Relaxed structures from a DFT study of interstitial H near the interface of Al2O3 on Ge(001)

They can include metastable forms and reference structures, such as a clean host or a free molecule. Learned potentials proposed many of the starting structures, and made any amorphous part.

A periodic cell (Al52Ge96H5O90, charge +1), relaxed in r2SCAN:
243
Lattice="11.3521 0 0 0 11.3521 0 0.9681 0.4424 29.8057" pbc="T T T"
O 8.518 8.743 0.084
Ge 5.015 10.565 0.404
Ge 2.059 1.952 0.512
Ge 4.396 4.225 0.475
Ge 7.475 1.418 0.676
Ge 10.589 4.874 0.713
Ge 1.072 6.534 0.804
Ge 7.458 7.437 0.825
Ge 9.876 9.703 0.87
Ge 3.352 0.31 1.877
Ge 5.974 2.929 1.908
Ge 0.293 3.031 1.901
Ge 3.076 5.734 1.945
Ge 5.825 8.793 1.961
Ge 8.848 5.847 2.09
Ge 0.238 8.465 2.064
Ge 8.771 0.06 2.179
Ge 1.756 10.116 3.205
Ge 4.465 7.25 3.32
Ge 10.283 1.552 3.372
Ge 1.757 4.299 3.45
Ge 7.34 4.404 3.358
Ge 4.634 1.584 3.484
Ge 7.33 9.995 3.524
Ge 10.187 7.222 3.611
Ge 3.082 8.677 4.75
Ge 0.361 0.13 4.76
Ge 8.803 2.971 4.769
Ge 5.935 5.851 4.766
Ge 5.979 0.123 4.894
Ge 3.16 2.933 4.885
Ge 0.315 5.738 4.856
Ge 8.767 8.64 4.955
Ge 4.56 4.415 6.23
Ge 10.219 4.355 6.245
Ge 1.697 7.235 6.221
Ge 4.519 10.043 6.229
Ge 10.248 10.1 6.232
Ge 1.733 1.512 6.271
Ge 7.414 1.56 6.253
Ge 7.345 7.195 6.292
Ge 5.98 2.989 7.649
Ge 3.131 5.816 7.636
Ge 0.269 8.636 7.645
Ge 8.83 0.148 7.667
Ge 0.284 2.944 7.658
Ge 8.806 5.776 7.663
Ge 5.936 8.647 7.668
Ge 3.141 11.445 7.676
Ge 4.568 1.54 9.073
Ge 10.226 1.556 9.093
Ge 1.711 4.388 9.069
Ge 7.409 4.368 9.087
Ge 4.54 7.209 9.064
Ge 10.207 7.214 9.093
Ge 1.699 10.037 9.054
Ge 7.384 10.069 9.078
Ge 3.086 8.594 10.445
Ge 6.009 0.168 10.525
Ge 3.113 2.929 10.486
Ge 8.807 2.956 10.518
Ge 5.993 5.814 10.454
Ge 11.652 5.801 10.513
Ge 8.78 8.638 10.512
Ge 11.648 11.466 10.451
Ge 4.567 4.385 11.82
Ge 4.524 10.015 11.798
Ge 1.643 1.532 11.93
Ge 10.253 4.346 11.927
Ge 7.351 7.21 11.947
Ge 10.224 10.101 11.867
Ge 7.452 1.552 12.01
Ge 1.699 7.25 11.953
Ge 3.184 5.773 13.245
Ge 2.922 11.213 13.201
Ge 6.031 3.11 13.298
Ge 8.859 5.801 13.309
Ge 5.857 8.656 13.3
Ge 11.616 8.744 13.327
Ge 11.549 2.857 13.432
Ge 8.963 11.507 13.408
H 4.033 0.835 13.989
Ge 1.789 4.311 14.605
Ge 7.369 10.071 14.58
Ge 10.209 7.303 14.692
Ge 7.525 4.364 14.793
Ge 4.478 7.19 14.758
Ge 4.958 1.766 15.031
Ge 1.593 10.107 14.957
Ge 10.147 1.625 15.133
Ge 11.766 5.864 15.839
Ge 6.281 6.064 15.995
Ge 8.568 8.576 16.029
Ge 6.616 0.427 16.1
Ge 3.072 2.845 16.127
Ge 2.778 8.326 16.163
Ge 8.004 2.493 16.38
Ge 0.563 0.457 16.581
O 7.479 7.247 16.674
O 1.499 7.032 16.834
H 11.04 5.16 16.997
O 1.774 1.915 17.099
O 6.349 3.133 17.339
O 9.081 9.537 17.366
O 3.576 9.132 17.454
H 6.096 11.609 17.526
O 3.558 3.591 17.658
O 5.779 5.86 17.717
O 8.712 2.369 18.071
O 11.71 11.002 18.085
O 6.457 9.157 18.184
Al 5.238 4.242 18.401
Al 1.829 3.16 18.601
Al 0.99 6.756 18.609
Al 6.587 7.361 18.561
Al 4.766 9.178 18.691
O 1.676 5.088 18.831
Al 7.043 2.415 18.972
O 11.404 3.06 18.994
Al 8.355 9.376 18.989
O 5.788 1.248 19.178
O 1.276 8.334 19.178
O 10.744 6.209 19.335
O 8.136 7.586 19.384
Al 11.701 9.782 19.393
Al 9.865 2.225 19.564
O 5.047 7.682 19.578
O 6.585 3.95 19.709
O 4.357 4.786 19.832
O 10.063 9.163 19.822
O 4.443 10.4 19.923
O 7.701 10.654 20.043
Al 11.192 4.584 20.054
O 2.492 3.011 20.238
Al 6.016 11.283 20.22
O 8.095 1.894 20.349
Al 9.781 7.438 20.333
Al 2.706 4.928 20.358
O 10.25 0.693 20.558
O 9.763 3.739 20.701
O 1.35 10.7 20.698
Al 5.62 4.424 21.14
O 2.95 6.58 21.094
Al 3.088 10.479 21.096
O 1.054 4.969 21.301
Al 4.524 7.501 21.278
Al 8.522 11.66 21.364
Al 8.403 3.113 21.626
Al 11.605 0.44 21.662
O 5.652 6.125 21.693
O 11.163 7.385 21.72
O 8.771 6.97 21.812
Al 2.716 2.385 21.885
Al 1.392 6.621 21.942
O 3.447 0.653 22.019
O 3.507 8.993 22.004
O 6.267 11.54 21.983
O 4.562 3.297 22.064
O 6.24 8.511 22.106
O 0.956 1.895 22.325
O 7.247 4.206 22.334
Al 7.069 6.976 22.285
O 8.807 1.662 22.583
O 8.49 10.33 22.683
Al 4.91 0.605 23.064
Al 10.031 7.098 23.059
Al 6.758 9.854 23.128
O 11.26 10.882 23.158
O 2.569 3.248 23.502
O 1.713 6.714 23.603
Al 4.291 3.458 23.817
Al 3.846 9.067 23.762
O 5.11 10.377 23.86
O 7.395 6.434 23.951
Al 9.751 10.242 23.984
Al 0.889 2.689 24.058
Al 7.106 4.58 24.103
O 10.378 5.777 24.229
O 9.992 8.447 24.182
O 4.826 1.827 24.318
Al 8.858 1.827 24.299
O 10.286 2.889 24.435
O 4.44 7.595 24.373
O 5.301 4.771 24.523
O 7.366 2.759 24.579
O 2.58 10.011 24.64
Al 1.038 10.905 24.563
Al 12.124 5.917 24.731
O 7.132 9.109 24.844
O 9.015 11.559 25.006
O 1.309 1.226 25.055
O 0.868 4.232 25.187
Al 9.929 4.397 25.4
Al 4.897 6.34 25.433
Al 7.644 7.455 25.378
O 11.206 10.06 25.587
O 8.15 4.712 25.679
Al 10.717 8.247 25.947
Al 5.165 1.465 26.062
O 12.011 6.967 26.151
O 6.569 11.725 26.193
Al 7.295 3.241 26.34
Al 6.417 9.965 26.283
O 9.045 7.627 26.417
Al 3.237 10.134 26.367
O 3.716 0.566 26.459
O 6.336 6.876 26.47
O 2.762 3.083 26.654
O 3.766 5.87 26.712
Al 8.385 11.671 26.748
Al 2.118 1.429 26.76
O 5.643 2.981 26.826
O 8.501 2.143 26.927
Al 0.911 3.829 26.964
O 2.754 8.495 26.964
O 4.873 9.588 26.964
O 10.448 4.048 27.056
O 1.687 10.958 27.228
Al 2.143 6.82 27.27
O 7.91 9.951 27.336
Al 11.257 10.566 27.44
O 11.934 2.157 27.495
Al 3.474 4.333 27.602
O 9.976 11.737 27.589
O 10.71 8.899 27.664
Al 10.137 2.269 27.77
O 1.782 5.073 27.873
Al 8.98 8.655 27.95
Al 6.393 6.813 28.277
Al 3.883 8.604 28.433
O 6.24 5.175 28.87
O 8.001 7.442 28.901
H 5.543 10.525 28.854
O 2.613 1.347 28.984
O 2.552 7.314 28.973
Al 2.133 11.026 28.994
H 10.965 5.046 29.149
O 5.25 7.78 29.076
O 11.768 10.789 29.309
O 9.614 2.597 29.44
O 3.959 3.759 29.365
O 3.296 9.908 29.461
O 7.317 0.741 29.658

A periodic cell (Al52Ge96H5O90, net moment 1 μB), relaxed in r2SCAN:
243
Lattice="11.3521 0 0 0 11.3521 0 0.9681 0.4424 29.8057" pbc="T T T"
O 8.52 8.749 0.075
Ge 5.025 10.574 0.4
Ge 2.067 1.96 0.502
Ge 4.401 4.231 0.47
Ge 7.477 1.423 0.675
Ge 10.593 4.881 0.714
Ge 1.076 6.54 0.803
Ge 7.461 7.443 0.826
Ge 9.879 9.707 0.87
Ge 3.355 0.314 1.865
Ge 5.974 2.933 1.906
Ge 0.296 3.031 1.89
Ge 3.079 5.738 1.944
Ge 5.828 8.8 1.958
Ge 8.85 5.851 2.086
Ge 0.24 8.47 2.065
Ge 8.771 0.065 2.178
Ge 1.759 10.123 3.201
Ge 4.469 7.256 3.316
Ge 10.286 1.557 3.367
Ge 1.756 4.3 3.445
Ge 7.341 4.411 3.352
Ge 4.631 1.586 3.479
Ge 7.331 9.999 3.525
Ge 10.187 7.226 3.609
Ge 3.08 8.681 4.74
Ge 0.362 0.132 4.752
Ge 8.8 2.974 4.757
Ge 5.934 5.853 4.76
Ge 5.977 0.126 4.891
Ge 3.158 2.934 4.881
Ge 0.315 5.742 4.853
Ge 8.768 8.644 4.956
Ge 7.414 1.566 6.243
Ge 4.56 4.416 6.225
Ge 10.213 4.358 6.237
Ge 1.7 7.242 6.215
Ge 4.515 10.045 6.225
Ge 10.253 10.106 6.229
Ge 1.73 1.513 6.268
Ge 7.342 7.197 6.29
Ge 5.979 2.99 7.642
Ge 3.125 5.812 7.624
Ge 0.269 8.638 7.639
Ge 8.823 0.15 7.654
Ge 0.277 2.947 7.651
Ge 8.803 5.778 7.662
Ge 5.931 8.648 7.666
Ge 3.139 11.448 7.676
Ge 4.569 1.545 9.068
Ge 10.213 1.557 9.084
Ge 1.707 4.389 9.061
Ge 7.403 4.369 9.087
Ge 4.533 7.201 9.056
Ge 10.207 7.218 9.089
Ge 1.694 10.039 9.055
Ge 7.383 10.074 9.07
Ge 3.084 8.589 10.439
Ge 11.636 11.472 10.444
Ge 6.004 0.168 10.518
Ge 3.104 2.926 10.475
Ge 8.803 2.957 10.517
Ge 5.984 5.813 10.452
Ge 11.647 5.8 10.507
Ge 8.774 8.64 10.503
Ge 4.556 4.381 11.814
Ge 4.519 10.011 11.79
Ge 1.636 1.528 11.926
Ge 10.251 4.347 11.931
Ge 7.346 7.216 11.941
Ge 10.215 10.105 11.863
Ge 7.443 1.555 12.008
Ge 1.691 7.249 11.95
Ge 2.841 11.138 13.128
Ge 3.175 5.772 13.242
Ge 6.011 3.103 13.294
Ge 8.837 5.791 13.3
Ge 5.85 8.654 13.294
Ge 11.602 8.741 13.323
Ge 11.538 2.847 13.433
Ge 8.957 11.511 13.409
H 3.949 0.775 14.01
Ge 1.777 4.313 14.609
Ge 7.352 10.081 14.577
Ge 10.183 7.3 14.675
Ge 7.515 4.351 14.792
Ge 4.472 7.191 14.754
Ge 4.894 1.718 14.967
Ge 1.575 10.097 14.956
Ge 10.138 1.631 15.151
Ge 11.734 5.857 15.828
Ge 6.274 6.06 15.987
Ge 8.554 8.58 16.018
Ge 6.582 0.453 16.069
Ge 3.083 2.858 16.126
Ge 2.763 8.315 16.159
Ge 7.998 2.487 16.397
Ge 0.57 0.459 16.596
O 7.468 7.248 16.676
O 1.465 7.022 16.836
H 11.006 5.153 16.987
O 1.783 1.931 17.114
O 6.373 3.137 17.369
O 9.083 9.521 17.366
O 3.568 9.103 17.464
H 6.048 11.503 17.456
O 3.572 3.599 17.664
O 5.777 5.857 17.716
O 8.721 2.354 18.093
O 11.723 11.003 18.106
O 6.462 9.155 18.193
Al 5.249 4.24 18.404
Al 6.593 7.354 18.547
Al 1.838 3.159 18.599
Al 0.979 6.749 18.6
Al 4.768 9.171 18.688
O 1.676 5.087 18.838
Al 7.048 2.421 18.99
O 11.412 3.057 19.007
Al 8.347 9.375 18.984
O 5.772 1.288 19.23
O 1.269 8.319 19.195
O 10.739 6.201 19.34
O 8.135 7.582 19.388
Al 11.701 9.775 19.397
Al 9.87 2.223 19.566
O 5.054 7.677 19.581
O 6.607 3.967 19.726
O 4.366 4.782 19.841
O 10.06 9.163 19.827
O 4.446 10.398 19.921
O 7.701 10.659 20.042
Al 11.2 4.58 20.058
O 2.497 3.014 20.242
Al 6.015 11.293 20.22
Al 9.778 7.436 20.329
O 8.098 1.892 20.366
Al 2.711 4.929 20.357
O 10.255 0.692 20.567
O 9.772 3.736 20.713
O 1.354 10.693 20.707
Al 5.626 4.424 21.144
O 2.959 6.578 21.101
Al 3.094 10.477 21.094
O 1.059 4.971 21.308
Al 4.531 7.499 21.277
Al 8.531 11.661 21.361
Al 8.409 3.113 21.633
Al 11.613 0.438 21.664
O 5.655 6.123 21.706
O 11.165 7.388 21.721
O 8.774 6.971 21.816
Al 2.726 2.386 21.884
Al 1.396 6.626 21.938
O 3.451 0.651 22.022
O 3.513 8.993 22.006
O 6.266 11.521 21.994
O 4.573 3.293 22.07
O 6.243 8.51 22.111
O 0.965 1.893 22.33
O 7.258 4.209 22.347
Al 7.073 6.975 22.287
O 8.812 1.66 22.592
O 8.497 10.329 22.682
Al 4.911 0.6 23.069
Al 10.036 7.101 23.057
Al 6.759 9.861 23.119
O 11.264 10.886 23.163
O 2.578 3.248 23.504
O 1.711 6.723 23.601
Al 4.3 3.457 23.82
Al 3.848 9.066 23.763
O 5.11 10.374 23.871
O 7.399 6.437 23.956
Al 9.753 10.244 23.983
Al 0.897 2.69 24.058
Al 7.112 4.582 24.108
O 10.381 5.78 24.229
O 9.997 8.449 24.183
O 4.832 1.825 24.322
Al 8.862 1.828 24.305
O 10.291 2.89 24.439
O 4.441 7.594 24.375
O 5.307 4.771 24.529
O 7.371 2.76 24.585
O 2.583 10.014 24.64
Al 1.042 10.909 24.567
Al 12.128 5.921 24.727
O 7.139 9.114 24.841
O 9.019 11.559 25.01
O 1.315 1.229 25.06
O 0.874 4.236 25.184
Al 9.934 4.399 25.398
Al 4.904 6.342 25.435
Al 7.65 7.462 25.377
O 11.211 10.062 25.59
O 8.156 4.713 25.683
Al 10.721 8.251 25.947
Al 5.172 1.466 26.065
O 12.014 6.97 26.149
O 6.576 11.726 26.194
Al 7.301 3.242 26.344
Al 6.422 9.967 26.279
O 9.05 7.632 26.417
Al 3.242 10.137 26.365
O 3.723 0.568 26.459
O 6.342 6.881 26.468
O 2.766 3.088 26.651
O 3.771 5.874 26.71
Al 2.126 1.433 26.77
O 5.65 2.98 26.828
Al 8.39 11.672 26.752
O 8.509 2.144 26.925
Al 0.915 3.833 26.961
O 2.757 8.498 26.958
O 4.878 9.588 26.956
O 10.453 4.052 27.053
O 1.692 10.96 27.226
Al 2.145 6.824 27.269
O 7.915 9.952 27.333
Al 11.264 10.567 27.443
O 11.938 2.162 27.495
Al 3.475 4.34 27.602
O 9.983 11.738 27.59
O 10.717 8.9 27.664
Al 10.143 2.272 27.773
O 1.783 5.079 27.866
Al 8.986 8.659 27.955
Al 6.401 6.816 28.275
Al 3.886 8.604 28.429
O 6.25 5.178 28.864
O 8.006 7.446 28.898
H 5.555 10.527 28.852
O 2.619 1.353 28.969
O 2.554 7.319 28.968
Al 2.139 11.031 28.995
H 10.973 5.063 29.146
O 5.253 7.78 29.068
O 3.965 3.769 29.349
O 11.775 10.793 29.308
O 9.617 2.603 29.438
O 3.305 9.913 29.451
O 7.327 0.747 29.641

A periodic cell (Al52Ge96H5O90, net moment 1 μB), relaxed in r2SCAN:
243
Lattice="11.3521 0 0 0 11.3521 0 0.9681 0.4424 29.8057" pbc="T T T"
O 8.521 8.746 0.077
Ge 5.018 10.574 0.406
Ge 2.062 1.956 0.512
Ge 4.398 4.228 0.473
Ge 7.477 1.423 0.675
Ge 10.589 4.883 0.718
Ge 1.073 6.543 0.804
Ge 7.459 7.444 0.825
Ge 9.877 9.707 0.87
Ge 3.354 0.319 1.881
Ge 5.976 2.937 1.91
Ge 0.296 3.039 1.901
Ge 3.076 5.74 1.945
Ge 5.83 8.804 1.965
Ge 8.847 5.854 2.095
Ge 0.241 8.474 2.07
Ge 8.77 0.065 2.18
Ge 1.754 10.129 3.209
Ge 4.463 7.26 3.313
Ge 10.28 1.562 3.366
Ge 7.336 4.413 3.361
Ge 4.637 1.596 3.489
Ge 1.756 4.31 3.452
Ge 7.332 10.005 3.533
Ge 10.186 7.233 3.615
Ge 3.082 8.686 4.748
Ge 0.348 0.139 4.761
Ge 8.803 2.981 4.77
Ge 5.933 5.87 4.767
Ge 5.982 0.134 4.909
Ge 3.16 2.948 4.892
Ge 0.313 5.75 4.869
Ge 8.769 8.65 4.972
Ge 4.558 4.439 6.23
Ge 10.213 4.362 6.248
Ge 1.701 7.251 6.226
Ge 4.529 10.033 6.229
Ge 10.246 10.112 6.249
Ge 1.72 1.525 6.259
Ge 7.44 1.558 6.261
Ge 7.341 7.207 6.303
Ge 5.993 3.004 7.627
Ge 3.127 11.44 7.647
Ge 8.809 0.125 7.718
Ge 0.281 2.957 7.666
Ge 3.128 5.839 7.655
Ge 8.801 5.785 7.678
Ge 0.277 8.655 7.666
Ge 5.966 8.686 7.704
Ge 4.513 1.59 8.987
Ge 10.241 1.552 9.102
Ge 1.681 4.426 9.073
Ge 7.406 4.37 9.097
Ge 4.546 7.239 9.071
Ge 10.186 7.249 9.097
Ge 1.708 10.057 9.076
Ge 7.286 10.173 9.18
Ge 3.085 2.955 10.472
Ge 8.83 2.962 10.523
Ge 5.987 5.823 10.46
Ge 11.628 5.833 10.525
Ge 3.093 8.612 10.478
Ge 8.749 8.689 10.514
Ge 11.68 11.493 10.495
Ge 5.679 0.481 10.854
H 4.721 1.459 11.736
Ge 4.582 4.366 11.805
Ge 10.272 4.341 11.938
Ge 7.374 7.199 11.939
Ge 4.475 9.991 11.908
Ge 10.251 10.092 11.872
Ge 1.725 1.506 11.982
Ge 1.702 7.251 11.962
Ge 7.524 1.59 12.065
Ge 3.189 5.756 13.241
Ge 5.97 3.049 13.334
Ge 8.846 5.768 13.32
Ge 5.894 8.631 13.31
Ge 11.582 2.852 13.44
Ge 11.635 8.75 13.355
Ge 3.133 11.392 13.418
Ge 9.006 11.497 13.428
Ge 1.814 4.305 14.633
Ge 7.368 10.095 14.588
Ge 4.661 1.481 14.72
Ge 10.196 7.299 14.684
Ge 7.46 4.351 14.787
Ge 4.469 7.192 14.751
Ge 1.619 10.15 14.935
Ge 10.149 1.639 15.141
Ge 11.767 5.868 15.827
Ge 6.461 0.49 15.978
Ge 6.264 6.069 16
Ge 8.56 8.585 16.029
Ge 3.119 2.783 16.103
Ge 2.768 8.354 16.155
Ge 7.917 2.492 16.383
Ge 0.563 0.441 16.583
O 7.456 7.262 16.681
O 1.495 7.045 16.827
H 11.048 5.168 16.994
O 1.778 1.902 17.092
O 6.376 3.137 17.38
O 9.105 9.504 17.384
H 5.983 11.498 17.376
O 3.589 9.114 17.461
O 3.587 3.548 17.646
O 5.784 5.849 17.729
O 8.704 2.32 18.057
O 11.699 11.016 18.108
O 6.476 9.161 18.21
Al 5.247 4.224 18.399
Al 1.844 3.14 18.571
Al 0.992 6.754 18.59
Al 6.599 7.352 18.552
Al 4.78 9.175 18.691
O 1.685 5.082 18.814
Al 7.048 2.404 18.985
O 11.412 3.051 18.979
Al 8.349 9.37 18.991
O 5.776 1.27 19.221
O 1.27 8.327 19.185
O 10.751 6.203 19.331
O 8.14 7.573 19.393
Al 11.695 9.778 19.39
Al 9.868 2.212 19.535
O 5.055 7.675 19.578
O 6.605 3.947 19.732
O 4.364 4.771 19.831
O 10.062 9.159 19.84
O 4.449 10.393 19.927
Al 11.201 4.573 20.032
O 7.707 10.652 20.052
O 2.492 3.001 20.225
Al 6.021 11.285 20.22
O 8.108 1.883 20.349
Al 2.707 4.918 20.337
Al 9.784 7.429 20.329
O 10.261 0.69 20.557
O 9.768 3.733 20.681
O 1.355 10.691 20.702
Al 5.622 4.419 21.139
O 2.954 6.568 21.087
Al 3.092 10.471 21.092
O 1.059 4.957 21.288
Al 4.525 7.491 21.268
Al 8.545 11.659 21.354
Al 8.408 3.115 21.609
Al 11.615 0.436 21.657
O 5.652 6.118 21.701
O 11.168 7.374 21.722
O 8.775 6.965 21.817
Al 2.721 2.383 21.874
Al 1.396 6.606 21.931
O 3.445 0.647 22.022
O 3.51 8.984 22.004
O 6.261 11.516 21.996
O 4.568 3.29 22.064
O 6.243 8.507 22.111
O 0.962 1.891 22.325
O 7.262 4.204 22.343
Al 7.072 6.972 22.283
O 8.813 1.665 22.578
O 8.498 10.332 22.681
Al 4.904 0.596 23.067
Al 10.036 7.095 23.056
Al 6.759 9.863 23.113
O 11.264 10.883 23.159
O 2.574 3.245 23.498
O 1.72 6.697 23.594
Al 4.295 3.454 23.814
Al 3.849 9.06 23.76
O 5.107 10.371 23.873
O 7.394 6.432 23.954
Al 9.753 10.242 23.98
Al 0.895 2.686 24.052
Al 7.112 4.576 24.103
O 10.381 5.776 24.231
O 9.999 8.446 24.18
O 4.826 1.823 24.319
Al 8.861 1.826 24.291
O 10.29 2.886 24.437
O 4.439 7.591 24.381
O 5.305 4.765 24.525
O 7.369 2.753 24.584
O 2.581 10.007 24.638
Al 1.042 10.904 24.56
Al 12.129 5.914 24.726
O 7.139 9.112 24.839
O 9.02 11.561 25.005
O 1.314 1.224 25.055
O 0.873 4.229 25.185
Al 9.932 4.394 25.398
Al 4.904 6.335 25.433
Al 7.646 7.46 25.373
O 11.211 10.059 25.587
O 8.154 4.707 25.68
Al 10.72 8.246 25.943
Al 5.169 1.464 26.061
O 12.017 6.967 26.145
O 6.573 11.726 26.191
Al 7.298 3.237 26.341
Al 6.419 9.966 26.275
O 9.047 7.628 26.414
Al 3.241 10.133 26.363
O 3.72 0.565 26.459
O 6.341 6.876 26.468
O 2.765 3.082 26.653
O 3.772 5.868 26.712
Al 8.389 11.671 26.746
Al 2.122 1.427 26.76
O 5.646 2.979 26.826
O 8.502 2.142 26.935
Al 0.914 3.828 26.961
O 2.758 8.494 26.96
O 4.877 9.588 26.959
O 10.452 4.047 27.054
O 1.691 10.957 27.227
Al 2.147 6.819 27.267
O 7.913 9.951 27.331
Al 11.262 10.564 27.439
O 11.937 2.156 27.493
Al 3.476 4.332 27.602
O 9.981 11.735 27.586
O 10.714 8.896 27.661
Al 10.14 2.268 27.771
O 1.784 5.073 27.868
Al 8.983 8.656 27.949
Al 6.397 6.815 28.275
Al 3.885 8.604 28.429
O 6.243 5.177 28.866
O 8.003 7.446 28.899
H 5.545 10.533 28.857
O 2.613 1.349 28.983
O 2.551 7.317 28.969
Al 2.136 11.028 28.994
O 5.251 7.779 29.07
H 10.97 5.061 29.151
O 11.771 10.788 29.306
O 9.62 2.597 29.44
O 3.962 3.761 29.358
O 3.301 9.909 29.454
O 7.318 0.75 29.65
